At the DFT-PBEsol level, lanthanum aluminum selenide (LaAlSe2) (Pmn21, No. 31) shows a static k value of 27.